ωB97M-V//ωB97X-D3(BJ) predicts that the gas-phase ion-pair formation e⁻ + CHFBrI → CHFBr⁺ + I⁻ + e⁻ (remark: not checked against measurements) has a minimum energy thermochemically required for the reaction at 0 K of 7.35 eV.
r2SCAN-D4//ωB97X-D3(BJ) predicts that the dissociative attachment process e + MoCl(CO)4 → Cl⁻ + Mo(CO)4 in the gas phase (remark: not checked against measurements) has a minimum energy thermochemically required for the reaction at 0 K of -0.47 eV.
CCSD(T)//ωB97X-D3(BJ) gives the electron-induced dipolar dissociation of gaseous SnHBr2 into H⁻ and SnBr2⁺ (remark: not checked against measurements) a minimum energy thermochemically required for the reaction at 0 K of 9.87 eV.
B2GP-PLYP-D3(BJ)//ωB97X-D3(BJ) gives the gas-phase dissociative ionization e⁻ + GeH2(iBu) → GeH2⁺ (as loosely held pieces) + iBu + 2 e⁻ (remark: not checked against measurements) a minimum energy thermochemically required for the reaction at 0 K of 10.84 eV.
r2SCAN-D4//ωB97X-D3(BJ) gives the electron-induced dipolar dissociation of gaseous TiF4 into F⁻ and TiF3⁺ (remark: not checked against measurements) a minimum energy thermochemically required for the reaction at 0 K of 11.78 eV.
ωB97M-V//ωB97X-D3(BJ) gives the gas-phase ion-pair formation e⁻ + HfCp(OH) → HfCp⁺ + OH⁻ + e⁻ (remark: not checked against measurements; spin-contaminated; a ground state's spin is unsure) a minimum energy thermochemically required for the reaction at 0 K of 10.02 eV.
ωB97M-V//ωB97X-D3(BJ) predicts that the gas-phase dissociative ionization e⁻ + CF2CFCF2 → CF2=C=CF2⁺ + F + 2 e⁻ (parent molecule: pentafluoroallyl radical) (remark: not checked against measurements) has a minimum energy thermochemically required for the reaction at 0 K of 12.82 eV.
r2SCAN-D4//ωB97X-D3(BJ) gives the gas-phase dissociative ionization e⁻ + Et2O → OEt⁺ (rearranged) + C2H5 + 2 e⁻ (parent molecule: diethyl ether) a minimum energy thermochemically required for the reaction at 0 K of 9.62 eV.
PBE0-D3(BJ)//ωB97X-D3(BJ) gives the gas-phase ion-pair formation e⁻ + GeMeBr → GeMe⁺ + Br⁻ + e⁻ (remark: not checked against measurements) a minimum energy thermochemically required for the reaction at 0 K of 7.36 eV.
r2SCAN-D4//ωB97X-D3(BJ) gives the gas-phase dissociative electron attachment e⁻ + GaCl2(OSiMe3) → GaCl(OSiMe3) + Cl⁻ (remark: not checked against measurements) a minimum energy thermochemically required for the reaction at 0 K of 0.62 eV.
CCSD(T)//ωB97X-D3(BJ) predicts that dissociative electron capture by gaseous BOI to give BI⁻ and atomic oxygen (remark: not checked against measurements) has a minimum energy thermochemically required for the reaction at 0 K of 7.81 eV.
ωB97M-V//ωB97X-D3(BJ) predicts that dissociative electron capture by gaseous OAc to give CH3CO⁻ and atomic oxygen (parent molecule: the neutral radical of the acetato ligand) (remark: not checked against measurements) has a minimum energy thermochemically required for the reaction at 0 K of 3.98 eV.
B2GP-PLYP-D3(BJ)//ωB97X-D3(BJ) predicts that the gas-phase dissociative ionization e⁻ + Ru(CO)4(SMe2) → Ru(CO)4⁺ + Me2S + 2 e⁻ (remark: not checked against measurements) has a minimum energy thermochemically required for the reaction at 0 K of 9.05 eV.
r2SCAN-D4//ωB97X-D3(BJ) predicts that the CF2C⁻ + CF channel of dissociative attachment to C3F3 in the gas phase (parent molecule: trifluoropropargyl radical) (remark: not checked against measurements) has a minimum energy thermochemically required for the reaction at 0 K of 3.29 eV.
PBE0-D3(BJ)//ωB97X-D3(BJ) gives the gas-phase ion-pair process e⁻ + Ga(CF3)2 → Ga(CF3)⁺ + CF3⁻ + e⁻ (remark: not checked against measurements) a minimum energy thermochemically required for the reaction at 0 K of 7.97 eV.
ωB97M-V//ωB97X-D3(BJ) gives the gas-phase dissociative ionization e⁻ + Hnacnac → CH3NC(CH3)CHC(CH3)NH + CH3⁺ + 2 e⁻ (parent molecule: N,N'-dimethyl-2,4-pentanediimine (enamine)) a minimum energy thermochemically required for the reaction at 0 K of 12.86 eV.